Computed values

According to r2SCAN+rVV10, a freestanding (110)-oriented Hf0.5Zr0.5O2 thin film 8 cation layers thick, cut from the ferroelectric orthorhombic Pca2_1 phase ([001] polar axis, layer-by-layer Hf/Zr ordering, biaxial strain ε = +1.5%, adsorbate-free) (remark: not checked against measurements) has a mean bond length in cation layer 1 (counted from the surface, mean of both faces) of 2.074 Å, a mean bond length in cation layer 2 (counted from the surface, mean of both faces) of 2.142 Å, a mean bond length in cation layer 3 (counted from the surface, mean of both faces) of 2.145 Å and a mean bond length in cation layer 4 (counted from the surface, mean of both faces) of 2.151 Å.